Computed values

Calculations on trigonal CuHfVO5 (copper hafnium vanadium oxide) (space group P-3m1) with r2SCAN yield a density of 4.60 g/cm³, an energy above competing phases of 230 meV/atom and a cohesive energy of 6.04 eV/atom. With r2SCAN, we obtain for orthorhombic Cs2KMgInSn3 (space group P212121) a density of 3.64 g/cm³, an energy above competing phases of 58 meV/atom and a cohesive energy of 2.30 eV/atom. Calculations on orthorhombic SrBC2 (space group Pnma) with r2SCAN+rVV10 yield a density of 3.74 g/cm³, an energy above competing phases of 30 meV/atom and a cohesive energy of 6.19 eV/atom. Calculations on Ru3Bi5 (space group P-1) with r2SCAN+rVV10 yield a density of 10.09 g/cm³, an energy above competing phases of 65 meV/atom, a cohesive energy of 4.04 eV/atom and a states at Fermi level of 0.42 per eV per atom. Calculations on hexagonal NiHfTe4 (nickel hafnium telluride) (space group P63/mmc) with r2SCAN+rVV10 yield a density of 7.59 g/cm³, an energy above competing phases of 93 meV/atom, a cohesive energy of 4.12 eV/atom and a states at Fermi level of 0.50 per eV per atom. With r2SCAN+rVV10, we obtain for cubic SbTe3 (space group Im-3m) (no spin) a density of 6.68 g/cm³, a cohesive energy of 2.54 eV/atom and a states at Fermi level of 0.533 per eV per atom. Calculations on triclinic PtGa2SiS6 (space group P-1) with r2SCAN+rVV10 yield a density of 4.35 g/cm³, an energy above competing phases of 34 meV/atom and a cohesive energy of 4.25 eV/atom. Calculations on orthorhombic V3(PO4)2 (vanadium(II) phosphate) (space group Cmce) with r2SCAN+U yield a density of 4.23 g/cm³ and an energy above competing phases of 25 meV/atom. Calculations on rhombohedral Ca2Cu2Te3 (calcium copper telluride) (space group R-3m) with r2SCAN yield a density of 5.34 g/cm³, an energy above competing phases of 63 meV/atom and a cohesive energy of 3.75 eV/atom. Calculations on orthorhombic CuIn2GeO6 (space group Pnma) with r2SCAN yield a density of 6.68 g/cm³, an energy above competing phases of 22 meV/atom and a cohesive energy of 4.57 eV/atom. Calculations on trigonal SiTeO5 (space group P-3c1) with r2SCAN+rVV10 yield a density of 4.35 g/cm³, an energy above competing phases of 22 meV/atom and a cohesive energy of 4.95 eV/atom. With r2SCAN+U+rVV10, we obtain for monoclinic GeW2O7 (space group P21) a density of 8.34 g/cm³ and an energy above competing phases of 51 meV/atom. Calculations on tetragonal Ni3Pd13Te2 (nickel palladium telluride) (space group P4/mmm) with r2SCAN yield a density of 10.49 g/cm³, an energy above competing phases of 54 meV/atom, a cohesive energy of 4.08 eV/atom and a states at Fermi level of 0.47 per eV per atom. Calculations on monoclinic Li2Si2O5·10H2O (space group C2) with r2SCAN yield a density of 1.83 g/cm³, an energy above competing phases of 32 meV/atom and a cohesive energy of 4.04 eV/atom. Calculations on triclinic BaGeO2 (space group P-1) with r2SCAN yield a density of 5.42 g/cm³, an energy above competing phases of 100 meV/atom, a cohesive energy of 5.18 eV/atom and a states at Fermi level of 0.01 per eV per atom. With r2SCAN, we obtain for monoclinic ZnGeF4 (space group P21/c) a density of 4.11 g/cm³, an energy above competing phases of 31 meV/atom and a cohesive energy of 3.86 eV/atom.